First-principles data

| Compound | Case | Method | Remark | Change in ionisation energy from the bare film (from the bulk band edge, mean of both faces) [eV] |
|---|---|---|---|---|
| free-standing (011) slab of polar orthorhombic (Pca21) ZrO$_2$ with 12 cation layers | polar axis c, with 1 × (OH⁻ added on the positive face and H⁺ added on the negative face) per 38 Å² cell | r2SCAN+rVV10 | not checked against measurements; the bare film is only metastable; sensitive to the arrangement of H | 0.20 |